Formula & Symmetry & System & Functional & V/N [Å^3/atom] \\
\hline
Ge3Sn6C & R3m & at 1.5 GPa & GFN1-xTB (tight binding) & 25 \\
Y3Pd2Cu & P4/mmm, #123 & - & PET-OMat-S (machine-learned potential) & 21 \\